DFT results

phonons alone in r2SCAN, at 300 K gives orthorhombic Ti2CuAl5 (Pmmm, no. 47) (spin-orbit: if heavy) a phonon-limited electrical resistivity at 300 K (r2SCAN, including any spin-orbit correction) of 8.39 μΩ·cm and an electronic mean free path ℓ at T = 300 K from r²SCAN, with any spin–orbit coupling correction included of 19.3 nm.
the Boltzmann equation for a metal (on r2SCAN's electron-phonon coupling, with PBEsol's spin-orbit correction) predicts that tetragonal Ta3Mo4Re (P4/mmm, no. 123) (spin-orbit: if heavy) has a phonon-limited electrical resistivity at 300 K (r2SCAN, including any spin-orbit correction) of 5.64 μΩ·cm, a phonon-limited resistivity at 300 K along the most conductive direction (r2SCAN, with any spin-orbit correction) of 4.91 μΩ·cm, a r2SCAN electrical resistivity anisotropy ratio (max/min, including any SOC correction) of 1.64, an electron MFP at 300 K of 23.7 nm, a Drude relaxation time at 300 K (r2SCAN, with any spin-orbit correction) of 26.5 fs and a ρ(300 K) for 8 nm × 8 nm wire (r2SCAN, SOC-corrected where applicable) of 19.2 μΩ·cm.